We ran LAK on r2SCAN geometries on an O atom (neighbours Ga at 1.84 Å (which has 4 O), Ga at 1.89 Å (3 O), Zn at 1.99 Å (4 O); 2.87 Å from the defect) at an O vacancy (charge +1; the missing O was bonded to 2 Ga and 1 Zn; nearest metals Ga at 1.7 Å, Ga at 1.8 Å, Zn at 3.3 Å, Ga at 3.9 Å and In at 3.9 Å) in amorphous InGaZnO4 of low density (5.24 g/cm³) (remark: not checked against measurements; a learned potential made the glass; this form is never the stable one in HSE06) and found that its Fermi contact coupling A_iso of ¹⁷O is -73.5 MHz, its ¹⁷O HFC tensor principal value of least magnitude is -65.2 MHz, its ¹⁷O HFC tensor principal value of intermediate magnitude is -65.4 MHz and its largest-magnitude principal component of the oxygen-17 hyperfine interaction is -90.1 MHz.